{"formula": "pyridine adsorbed on bare Si(100), with buckled dimers (p(2×2))", "case": "coverage 0.85 per nm², intact", "xc": "RPBE-D3//r2SCAN+rVV10", "remark": "the same calculation in r2SCAN+rVV10 missed its lab check", "E_slab+ads − E_slab − E_ads,free [eV]": -1.63}
{"formula": "trimethyl(pyrrolidino)silane adsorbed on amorphous SiO2 with 4.1 Si-CH3 per nm²", "case": "coverage 0.69 per nm², intact", "xc": "ωB97M-V//r2SCAN+rVV10", "remark": "not checked against measurements; one small patch, and a learned potential made the glass", "E_slab+ads − E_slab − E_ads,free [eV]": -0.76}
{"formula": "pyrrole adsorbed on fluorinated monoclinic HfO2(-111), with 18.3 F per nm²", "case": "coverage 0.76 per nm², intact", "xc": "HSE06-D3//r2SCAN+rVV10", "remark": "not checked against measurements; the surface is metastable, as it has a lower form; a bond of the surface opens", "E_slab+ads − E_slab − E_ads,free [eV]": -0.83}
{"formula": "SiMe2Cl2 adsorbed on hydroxylated α-Al2O3(0001), with 15.3 bridging OH per nm²", "case": "coverage 0.73 per nm², intact", "xc": "HSE06-D3//r2SCAN+rVV10", "remark": "not checked against measurements", "E_slab+ads − E_slab − E_ads,free [eV]": -0.66}
{"formula": "CFCOH adsorbed on Ru(0001)", "xc": "RPBE//rev-vdW-DF2", "remark": "the same calculation in rev-vdW-DF2 missed its lab check", "chemisorption or physisorption energy (negative if bound) [eV]": -3.56, "formation energy w.r.t. H2O(g) + CH4(g) + HF(g) + H2(g) [eV]": 3.82}